bixbyite indium oxide; GGA-PBEsol; lattice parameter along the a axis: 10.16 angstrom [measured: a = 10.118 Å (bcc cubic)]
ordered W2SnTe3.5S0.5Se2 (#1); rev-vdW-DF2; ΔEf: -0.1 eV atom⁻¹
TaHfTiSe6 (#8), freestanding sheet, 1 monolayer; r2SCAN+D3(BJ); work function Φ: 5.1 eV
ZnCd2Te3 (#5); bond-order (force field); lowest optical phonon frequency at Γ (imaginary shown as negative): 58.82 cm-1
NbTa2TiO8 (#25); optB88-vdW (remark: doubtful: it relaxed to a cell whose proportions differ from the given one's by over 8%); density of electronic states g(E) within roughly 0.4 eV on either side of the Fermi level: 0.226 states/eV per atom
Mg2YAu2 (I4/mmm), (100) surface, 4.0 Å film; WC (remark: doubtful: it includes the strain energy of another functional's geometry); surface energy σ: 1.2 J m⁻²
Ga3In3P2As4 (#21); r²SCAN; density: 5.146 g cm⁻³; ⟨dNN⟩: 2.477 angstrom; lattice parameter along the a axis: 5.798 angstrom; length of lattice vector b: 17.40 angstrom; c: 5.854 angstrom; mean bond length at the As site for 4-fold coordination: 2.540 angstrom
ordered In0.2Ga0.8As0.6Sb0.4 (#160), (11-20) surface plane, 8.4 Å thick film; r²SCAN; surface energy σ: 0.5 J m⁻²
PdPtSrO6 (#149), (11-20) surface plane, 7.8 Å thick film; r2SCAN+rVV10; work function Φ: 6.5 eV
Hf3Si2 (#127), point defect Rh_Si, 1/12 substitution; GGA-PBEsol; density of electronic states g(E) within roughly 0.4 eV on either side of the Fermi level: 0.704 states/eV per atom
ReMo3WS10 (#8), freestanding sheet, number of layers: 2; r2SCAN+D3(BJ); work function Φ: 4.3 eV
Sr2AlNbO6 (Fm-3m), Pb substituting for Al, 1 in 4; GGA-PBEsol (remark: doubtful); total spin magnetic moment of the cell: 0.407 μ_B; highest spin magnetic moment among all atomic sites: 0.077 μ_B